DFT results

Crystal & Symmetry & Case & Method & Remark & Average DOS within approximately ±0.4 eV of the Fermi level [states/eV per atom] \\
\hline
Mg2Pt9Ag & P4/mmm, #123 & Au(Mg), substitution level 1/8 & rev-vdW-DF2 & - & 0.784 \\
NaPd3Ge2 & Imma, #74 & - & r²SCAN & - & 0.240 \\
ScHf2ZrN4 & P2/m, #10 & S(N) (next to 3 Hf, 1 Sc and 2 Zr), substitution level 1/16 & HSE & - & 0.238 \\
Sc2SbSe & R-3m & - & GGA-PBEsol & - & 0.460 \\
Ba5Pt2In & Fmmm & neutral In vacancy, 32-atom cell & r²SCAN & - & 0.790 \\
Pt2SSe2Te & Pm & P substituting for Te (site 2 of 2), 1 in 4 & HSE06+D3(BJ) & - & 0.129 \\
Ti4Ir7Si6 & Im-3m & - & GGA-PBEsol & - & 0.692 \\
MgRu6As4 & P-6m2, #187 & Mg(As)⁰ (6-fold site), supercell size: 33 atoms & HISS & - & 0.406 \\
Yb2SnGe2 & P4/mbm & neutral Sn vacancy, 30-atom cell & GGA-PBEsol & doubtful: the average over energy may be far from the value at the Fermi level itself, and can even change the other way & 4.436 \\
Rh2Pd & I4/mmm, #139 & Cu(Rh), substitution level 1/18 & HSE & - & 1.042 \\
Au7GaSn2Sb2 & I4/mmm, #139 & - & r²SCAN & - & 0.420 \\
Nb2RhAl3 & P63/mmc, #194 & - & MS1 & doubtful: the average over energy may be far from the value at the Fermi level itself, and can even change the other way & 0.548 \\
Pt7Ge & Fm-3m & - & MS1 & - & 0.943 \\
Au3Ag3In2 & P3m1, #156 & - & TM & - & 0.332 \\
Sr2RhPtN & P4/mmm, #123 & C(N), substitution level 1/6 & r²SCAN+SOC & - & 0.429 \\
Ta2Nb4As3P3 & Imm2 & neutral Ta vacancy (next to 2 As and 4 P), 48-atom cell & HSE & - & 0.256 \\